Crystal; Space group; Case; Method; Atomic volume [Å3/atom]
rhombohedral MgZn6Se7; R3m; -0.8% (0001) biaxial strain; PET-MAD-S 1.6+D3(BJ) (machine-learned potential); 22.6
tetragonal CaZrO2I2; P4mm; at 1 GPa; PBE+D3(BJ); 21.4
cubic PbTaO3; Pm-3m; at 20 GPa; DFT (LDA); 11.9
Sc2InN3; C2/m; -; SevenNet-0 (machine-learned potential); 12.0